Calculated properties

| crystal | space group | system | theory | result |
|---|---|---|---|---|
| GeTi2 | I4/mcm, #140 | (101)-oriented surface, 11.7 Å film | SCAN+rVV10 | electronic DOS in a window of about ±0.2 eV centered on the Fermi energy 0.688 states/eV per atom |
| Hf2ZnN | R-3m | (11-20) surface, 6.4 Å film | r2SCAN | electronic DOS in a window of about ±0.2 eV centered on the Fermi energy 0.623 states/eV per atom |
| AsPdRh | - | slab model of the (100) surface, about 8 Å thick (on the ordered crystal's own axes) | HSE06 | electronic DOS in a window of about ±0.2 eV centered on the Fermi energy 0.385 states/eV per atom |
| Ti2Te2P | R-3m | sheet, 1 layer | LDA | electronic DOS in a window of about ±0.2 eV centered on the Fermi energy 0.475 states/eV per atom |
| Pd4Pt5 | Immm, #71 | (001)-oriented surface, 11.7 Å film | PBEsol | electronic DOS in a window of about ±0.2 eV centered on the Fermi energy 1.903 states/eV per atom |
| AgLa2Sc | P4mm, #99 | - | MS-B86bl | electronic DOS in a window of about ±0.2 eV centered on the Fermi energy 1.386 states/eV per atom; mean Fermi speed 2.757 10⁵ m/s |
| CuPY | - | slab model of the (11-20) surface, about 8 Å thick (on the ordered crystal's own axes), with Au for the outermost Cu | HSE06 | electronic DOS in a window of about ±0.2 eV centered on the Fermi energy 0.329 states/eV per atom |
| BiOS2Te | P4/nmm, #129 | (100)-oriented surface, 11.8 Å film | r2SCAN+rVV10 | electronic DOS in a window of about ±0.2 eV centered on the Fermi energy 0.262 states/eV per atom |
| C5HfNbTi3 | I4mm, #107 | (110)-oriented surface, 8.8 Å film | PBEsol | electronic DOS in a window of about ±0.2 eV centered on the Fermi energy 0.238 states/eV per atom |
| SZr2 | P-3m1, #164 | (11-20)-oriented surface, 14.1 Å film | HSE06 | electronic DOS in a window of about ±0.2 eV centered on the Fermi energy 0.372 states/eV per atom |
| SrZn2InGa | Imm2 | (100) surface, 8.7 Å film | BLYP | electronic DOS in a window of about ±0.2 eV centered on the Fermi energy 0.443 states/eV per atom |
| Ir3Cu4Al3 | P2/m | (100) surface, 16.9 Å film | PBEsol | electronic DOS in a window of about ±0.2 eV centered on the Fermi energy 0.476 states/eV per atom |
| Ag2CaMg5 | Immm, #71 | (010)-oriented surface, 13.0 Å film | r2SCAN+D3(BJ)-ATM | electronic DOS in a window of about ±0.2 eV centered on the Fermi energy 0.506 states/eV per atom |
| BrCoSe | Pmmn, #59 | - | LDA | electronic DOS in a window of about ±0.2 eV centered on the Fermi energy 0.460 states/eV per atom; largest local spin magnetic moment μ_spin 0.000 Bohr magnetons |
| IrScY | Pnma, #62 | (001)-oriented surface, 4.3 Å film | r2SCAN | electronic DOS in a window of about ±0.2 eV centered on the Fermi energy 0.697 states/eV per atom |
| MnRhTe | F-43m | (110) surface, 4.3 Å film | PBEsol | electronic DOS in a window of about ±0.2 eV centered on the Fermi energy 0.849 states/eV per atom; spin polarization near the Fermi level 93.04 %; largest local spin magnetic moment μ_spin 3.726 Bohr magnetons |
| Se3Ta2 | P21/m, #11 | - | LDA | electronic DOS in a window of about ±0.2 eV centered on the Fermi energy 0.434 states/eV per atom |
| Ni3AuInBi | P3m1 | (11-20) surface, 8.8 Å film | MS-PBEl | electronic DOS in a window of about ±0.2 eV centered on the Fermi energy 0.702 states/eV per atom |
| Sr3CaZn2 | P4mm | (110) surface, 10.9 Å film | r2SCAN | electronic DOS in a window of about ±0.2 eV centered on the Fermi energy 0.981 states/eV per atom |
| InAlPSb | P21/m | - | HSE06 | electronic DOS in a window of about ±0.2 eV centered on the Fermi energy 0.247 states/eV per atom |
| GeIrY | Pnma, #62 | (010)-oriented surface, 8.5 Å film | HISS | electronic DOS in a window of about ±0.2 eV centered on the Fermi energy 0.374 states/eV per atom |
| N2Ti2WZr | Amm2, #38 | (010)-oriented surface, 6.9 Å film | LDA | electronic DOS in a window of about ±0.2 eV centered on the Fermi energy 0.891 states/eV per atom |
| BP2Ru3Sc3 | P-62m, #189 | (10-10)-oriented surface, 5.6 Å film | HSE06 | electronic DOS in a window of about ±0.2 eV centered on the Fermi energy 0.451 states/eV per atom |
| Sr2Pd2Ga | C2/c | (100) surface, 9.8 Å film | r2SCAN | electronic DOS in a window of about ±0.2 eV centered on the Fermi energy 0.496 states/eV per atom |